crystal & space group & system & method & remark & result \\
\hline
tetragonal AlAuS$_2$ & I$\bar{4}$2d & - & LDA & - & maximum zone-centre phonon frequency ω$_{max}$ of the modelled cell 449.3 cm^-1; m$_h$* (harmonic average over directions) 0.496 m_e \\
cubic B$_4$Sb$_3$As & P$\bar{4}$3m & - & r²SCAN & - & maximum zone-centre phonon frequency ω$_{max}$ of the modelled cell 665.4 cm^-1; mixing energy relative to BAs and BSb in the F$\bar{4}$3m structure 48.69 meV per atom \\
monoclinic SnCdCu$_2$SSe$_3$ & Cm & - & r²SCAN & - & maximum zone-centre phonon frequency ω$_{max}$ of the modelled cell 309.4 cm^-1 \\
triclinic ZnBeIBr$_3$ & P1 & - & HSE06+D3 & - & maximum zone-centre phonon frequency ω$_{max}$ of the modelled cell 498.4 cm^-1; mixing energy relative to BeZnI$_4$ and BeZnBr$_4$ in the I222 structure 2.731 meV per atom \\
monoclinic Ta$_6$Zr$_3$BC$_2$ & C2/m & - & PET-MAD-S 1.6 (machine-learned potential) & - & maximum zone-centre phonon frequency ω$_{max}$ of the modelled cell 732.2 cm^-1; mixing energy relative to ZrTa$_2$C and ZrTa$_2$B in the Cmmm structure -3.958 meV per atom \\
orthorhombic NiMg$_2$O$_3$ & Immm & -1% uniaxial strain along [100] & PBEsol & - & maximum zone-centre phonon frequency ω$_{max}$ of the modelled cell 544.0 cm^-1; max. atomic spin moment m$_s$ 1.450 μB; energy difference ΔE with respect to the unstrained lattice 0.836 meV per atom; σ$_{uniaxial}$ (tensile > 0) -2.946 GPa \\
BaZn2P2 & Fmmm & - & MACE-MPA-0 (machine-learned potential) & doubtful: it relaxed to a cell whose proportions differ from the given one's by over 8% & maximum zone-centre phonon frequency ω$_{max}$ of the modelled cell 199.1 cm^-1 \\
triclinic Zn$_2$TeS & P1 & - & HSE06+D3(BJ) & - & maximum zone-centre phonon frequency ω$_{max}$ of the modelled cell 343.5 cm^-1; mixing energy relative to ZnTe and ZnS in the R$\bar{3}$m structure 22.7 meV per atom \\
monoclinic In$_4$NP$_2$As & Pm & - & GFN1-xTB (tight binding) & - & maximum zone-centre phonon frequency ω$_{max}$ of the modelled cell 397.6 cm^-1 \\
triclinic GaAlSe$_4$ & P1 & - & rVV10 & - & maximum zone-centre phonon frequency ω$_{max}$ of the modelled cell 401.3 cm^-1; mixing energy relative to GaSe$_2$ and AlSe$_2$ in the P$\bar{1}$ structure 1.603 meV per atom \\
CsKAgF5 & Pmmm & - & r²SCAN & doubtful & maximum zone-centre phonon frequency ω$_{max}$ of the modelled cell 507.1 cm^-1 \\
monoclinic BaAs$_3$ & P2$_1$/c & - & r²SCAN & - & maximum zone-centre phonon frequency ω$_{max}$ of the modelled cell 261.6 cm^-1 \\